Computed values

Within r2SCAN meta-GGA, Rh [Fm-3m] (under a constant hydrostatic tension of 2 GPa, in tension along [100], other stresses relaxed, stress and strain counted from the hydrostatic state) (remark: run without spin, though a magnetic state lies lower at the highest stress; past the first instability in r2SCAN) is found to have a strain enthalpy (at 27.5% tensile strain) of 565.5 meV/atom, a strain enthalpy (at 30% tensile strain) of 632.3 meV/atom, a strain enthalpy (at 32.5% tensile strain) of 698.4 meV/atom and a strain enthalpy (at 35% tensile strain) of 763.4 meV/atom.
Within r2SCAN meta-GGA, carbon (C) [Fd-3m] (relaxed [100] tensile loading at a fixed hydrostatic pressure of 8 GPa, with the pressurized crystal as the stress and strain reference) is found to have a strain enthalpy (at 30% tensile strain) of 1363.6 meV/atom, a strain enthalpy (at 32.5% tensile strain) of 1559.9 meV/atom, a strain enthalpy (at 35% tensile strain) of 1762.1 meV/atom, a strain enthalpy (at 37.5% tensile strain) of 1968.8 meV/atom, a strain enthalpy (at 40% tensile strain) of 2177.9 meV/atom and a strain enthalpy (at 42.5% tensile strain) of 2386.4 meV/atom.